Calculated properties

Nd2MnTiO6 [P21/c] by HSE06 (remark: 4f levels left out) => calculated minimum direct energy gap 3.02 eV
molybdenum disulphide [P63/mmc] by evGW0 => calculated energy gap 1.81 eV